Computed values

Task: estimate the r2SCAN+rVV10 result for a free-standing wurtzite (P6_3mc) GaN(10-10) slab with 6 cation layers (2×1 slab model with a 33 Å² cross section, 3 H2O added to each of its two faces) (remark: not checked against measurements; some molecules are loosely bound and turn easily; sensitive to the arrangement of H).
Answer: absolute value of the vacuum-level discontinuity across the film 0.00 eV and change in ionization potential relative to the bare film (from the bulk VBM, averaged over both surfaces) 0.28 eV

Q: What does optB88-vdW//r2SCAN+rVV10 give for the reaction Ru(EtCp)2 → Ru(EtCp)* + EtCp* (Ru(EtCp)2 = bis(ethylcyclopentadienyl)ruthenium) on amorphous HfO2 with 6.7 OH per nm² (1.19 nm² cell) (remark: r2SCAN+rVV10 missed its lab check on barriers; one patch of a glass that a learned potential made; the saddle may be that of another motion)?
A: The E_TS − E(separated reactants) is 1.61 eV.

Task: estimate the RPBE//rev-vdW-DF2 result for N atom adsorbed on the Ru(0001) surface (remark: the same calculation in rev-vdW-DF2 missed its lab check).
Answer: formation energy w.r.t. NH3(g) + H2(g) 0.05 eV

Task: estimate the HSE06 + Boltzmann transport with a constant mean free path result for delafossite CoPdO2 (R-3m) (r2SCAN structure) (remark: not checked against measurements).
Answer: three-axis average of the transverse orbital MR at a field-mean free path product of 100 T nm 0.14 %, three-axis average of the transverse orbital MR at a field-mean free path product of 1000 T nm 12 %, orbital Δρ/ρ (B ∥ I, three-axis average, Bℓ = 100 T nm) 0.002 % and orbital Δρ/ρ (B ∥ I, three-axis average, Bℓ = 1000 T nm) 0.12 %

Q: What does harmonic transition-state theory on optB88-vdW//rev-vdW-DF2 give for cleavage of fluorine from surface-bound SiHF3, with SiHF2 and F both staying adsorbed, on C54-TiSi2(111) terminated by silicon (remark: the same calculation in rev-vdW-DF2 missed its lab check on barriers; a pose with a barely broken bond is lower; a lower path, on which other bonds change too, may exist)?
A: The decadic logarithm of the forward rate coefficient in s⁻¹ at 200 °C is 0.4, the decadic logarithm of the forward rate coefficient in s⁻¹ at 300 °C is 2.4 and the decadic logarithm of the forward rate coefficient in s⁻¹ at 400 °C is 3.8.

Q: What does LAK on r2SCAN geometries give for a Ga atom (neighbours O at 1.83, 1.84, 1.86 and 1.88 Å; nearest metal Zn at 2.99 Å; 3.95 Å from the defect) at an O vacancy (charge +1; the missing O was bonded to 2 Ga and 1 Zn; nearest metals Ga at 1.6 Å, Zn at 1.7 Å, Ga at 2.1 Å, Zn at 3.6 Å and Zn at 3.6 Å) in amorphous InGaZnO4 generated with a cooling rate of 3 K/ps (remark: a learned potential made the glass; this form is never the stable one in HSE06)?
A: The N_s↑ − N_s↓ in the atom's PAW sphere is 0.002 electrons, the p component of the local spin magnetization in the PAW sphere is 0.003 electrons and the d component of the site-projected spin magnetisation (PAW sphere) is 0.001 electrons.

Q: What does B2GP-PLYP-D3(BJ)//ωB97X-D3(BJ) give for gaseous Ru(CO)2(N2) (name: dicarbonyl(dinitrogen)ruthenium)?
A: The electronic energy difference (triplet minus singlet) is 0.66 eV.

Task: estimate the scalar-relativistic Hartree-Fock result for the isolated neutral Mg–Ni diatomic system (lowest potential curve found, separated-atom asymptote set to zero) (remark: not checked against measurements).
Answer: interaction energy ΔE_int at 0.45 Å 906.8 eV, interaction energy ΔE_int at 0.5 Å 668.0 eV, interaction energy ΔE_int at 0.6 Å 384.7 eV, interaction energy ΔE_int at 0.7 Å 235.1 eV, interaction energy ΔE_int at 0.8 Å 145.1 eV and interaction energy ΔE_int at 0.9 Å 88.98 eV

Q: What does PBEsol (partly with r2SCAN force constants) + T-matrix and Boltzmann transport give for Fe at the Si position (Fe_Si) in zincblende SiC (defect density 1e20 cm-3, -1 charge state, 5 unpaired spins, electron-phonon scattering not included) (remark: the same calculation in r2SCAN missed its lab check on dopants that give free carriers; the defect's scattering is probably a little low; leaves out scattering by the defect's spin or reorientation; may not be converged in the phonon mesh)?
A: The 300 K lattice thermal conductivity with phonon MFPs boundary-limited to 20 nm is 29.3 W m⁻¹ K⁻¹, the 300 K lattice thermal conductivity with phonon MFPs boundary-limited to 100 nm is 64.3 W m⁻¹ K⁻¹ and the 300 K lattice thermal conductivity with phonon MFPs boundary-limited to 1000 nm is 117 W m⁻¹ K⁻¹.

Q: What does PBEsol ΔSCF on r2SCAN geometries give for an Al–O defect pair (Al_Ga–O_i) in β-Ga2O3 (charge 0, on the Ga site with 6 O at 1.94 to 2.07 Å and the O site with 3 Ga at 1.84 to 1.94 Å, atom: O with 1 O at 1.46 Å, 1 Al at 1.84 Å and 1 Ga at 1.87 Å, bonded to the defect's own O) (remark: such values missed their lab check)?
A: The O 1s core-level shift relative to the same site in the perfect crystal is 1.79 eV and the O 1s binding energy minus its site-averaged value in the defect-free lattice is 1.57 eV.

Q: What does PBE0-D3(BJ)//ωB97X-D3(BJ) give for the gas-phase dissociation EtCHO → C2H5 + HCO (parent molecule: propanal) (remark: not checked against measurements)?
A: The bond dissociation energy (BDE) at 0 K is 3.48 eV.

Q: What does GGA-PBEsol give for polar orthorhombic (Pca21) Hf0.5Zr0.5O2 with La on 6.25% of the cation sites and compensating vacancies on 1.56% of the O sites ((001) film at -3% biaxial strain, one quasi-random Hf15Zr15La2O63 cell, single domain, axis 1 the long one and 3 along the polarization as counted from fluorite) (remark: not checked against measurements; functionals disagree widely)?
A: The effective piezoelectric coefficient d33,f of a clamped film along the film normal is -1.15 pm/V.

Task: estimate the rev-vdW-DF2 on r2SCAN+rVV10 geometries result for single Zn atom on Se-deficient freestanding monolayer 1H-WSe2, two neighbouring Se atoms removed from the top surface (remark: the same calculation in r2SCAN+rVV10 missed its lab check).
Answer: binding energy at the global-minimum site with respect to the free atom, positive if bound 0.40 eV, transition-state energy for penetration relative to the free atom 2.49 eV, relative energy of the deepest site (zero: adatom on pristine sheet) -0.26 eV and energy at the top of the pass-through path measured from the adatom state on the pristine monolayer 2.63 eV

Q: What does r²SCAN give for the (102)[010] symmetric tilt grain boundary in C11b WSi2 (remark: a lower structure may exist)?
A: The smallest distance between two Si atoms is 2.25 Å, the d_min(Si-W) is 2.46 Å and the smallest distance between two W atoms is 3.02 Å.

Q: What does binary-encounter-Bethe (BEB) theory on Hartree-Fock orbitals with an ωB97M-V threshold give for gaseous WSCl (name: chlorosulfidotungsten) (remark: not checked against measurements; Hartree-Fock's electronic state may differ from DFT's)?
A: The electron-impact total ionization cross section (TICS) at 70 eV is 11.4 Å², the electron-impact total ionization cross section (TICS) at 100 eV is 10.9 Å², the electron-impact total ionization cross section (TICS) at 200 eV is 8.35 Å², the electron-impact total ionization cross section (TICS) at 500 eV is 4.79 Å² and the electron-impact total ionization cross section (TICS) at 1000 eV is 2.88 Å².

Task: estimate the PBE0-D3(BJ) result for gaseous SiH3(SH).
Answer: dipole moment of the molecule, μ 1.00 D, highest occupied molecular orbital eigenvalue, ε_HOMO -7.53 eV, calculated HOMO–LUMO gap 7.09 eV, zero-point correction 89.0 kJ/mol, S°(298 K) 273 J/(mol K) and harmonic wavenumber of the most intense infrared absorption 921 cm^-1

Task: estimate the transition-state theory on r2SCAN+rVV10 result for the reaction [C3H6Cl2Si]H* + RuO4 → [C3H6Cl2Si]ORuO2(OH)* at a full inhibitor layer of trichloro(propyl)silane (bound by Si(nPr)Cl3 + H* → SiC3H7Cl2* + HCl; 2.6 per nm²), less one molecule per cell, on a-Si3N4 surface bearing 4.3 NH2 groups and 4.3 NH groups per nm² (1.16 nm² surface unit cell, gas-phase pressure of 10 Pa) (remark: not checked against measurements; from a constrained structure, not a true saddle; its edge-sharing tetrahedra may be unusually reactive; one patch of a glass that a learned potential made; the slab has a lower form; with estimated vibrations).
Answer: k_B T² d ln k/dT for the reaction from the adsorbed state at 250 °C 0.73 eV, log10 of the pre-exponential factor for the reaction from the adsorbed state in s⁻¹ at 250 °C 11.4, log10(k/s⁻¹) from the adsorbed state at 250 °C 4.3, log10 of the back-reaction rate constant in s⁻¹ at 250 °C 1.1 and log₁₀ of the forward reaction rate per surface site (s⁻¹) at 250 °C, back reaction ignored -2.0

Task: estimate the RPBE//rev-vdW-DF2 result for scission of CNH* into CN* and H* on the (011) face of PtSi terminated by Si (axes b < a < c) (remark: not checked against measurements).
Answer: reaction energy for separately adsorbed reactants and products -1.17 eV

Q: What does scalar-relativistic PBE0 give for an isolated pair of neutral Ar and Zn atoms (lowest electronic state found, head-on collision, by centre-of-mass energy) (remark: not checked against measurements)?
A: The distance of closest approach at 1000 eV is 0.507 Å and the distance of closest approach at 3000 eV is 0.3368 Å.

Task: estimate the r2SCAN+rVV10 result for a single Ru adatom on free-standing monolayer h-BN with an H-terminated six-atom ring vacancy (6 rim atoms, one H each) (remark: this method missed its lab check; the atom pulls one of the sheet's from its place).
Answer: transition-state energy for penetration relative to the free atom -1.36 eV, E_f of the penetration transition state (μ_Ru = bulk Ru) 5.31 eV and energy at the top of the pass-through path measured from the adatom state on the pristine monolayer -0.47 eV

Task: estimate the RPBE ΔSCF on r2SCAN+rVV10 geometries result for a surface Ta atom (bonded to 5 N, and to F of the adsorbate; 0.5 Å below the adsorbate-free surface's top heavy atom) beside reacted HF (split into F (on Ta) and H (on Ta)) on clean, distorted cubic TaN(100) surface (at a coverage of 0.65/nm²) (remark: its lab check passed, but had no case like this; the thin slab distorts; the surface is metastable, as it has a lower form; the slab is probably too thin, so it may be 0.4 eV off; its calibration, in a metal, may not carry over; other products may be lower).
Answer: Ta 4f7/2 XPS peak position on a Fermi-referenced binding-energy scale calibrated with one measured line 24.16 eV

Task: estimate the PBEsol on HSE06 geometries result for Sc at the In position (Sc_In) in c-In2O3 (q = +1, S = 1/2, 6-fold coordinated In site with a mean O–In distance of 2.19 Å, approximate C1 symmetry).
Answer: total spin population on the In atoms -0.01 electrons, total spin population on the O atoms 1.02 electrons and total spin population on the Sc atoms -0.01 electrons

Task: estimate the r²SCAN result for a Ga–vacancy defect pair (Ga_Al–V_O) in sapphire (Al2O3) (charge +2, atom: Al with 5 O at 1.78 to 1.93 Å, 2.2 Å from the defect).
Answer: QTAIM atomic charge of Al in the ground state 2.49 e and Bader charge difference Δq of Al (defective minus pristine crystal) -0.03 e

Task: estimate the rev-vdW-DF2 with HSE06 band edges result for Hf at the B position (Hf_B) in cubic BN (F-43m, no. 216) (μ_i = μ_i(pure element) for every species) (remark: not converged with the cell's size; not checked against measurements).
Answer: formation energy (E_F = E_g/2) 8.45 eV and most stable charge state with the Fermi level at midgap 1 e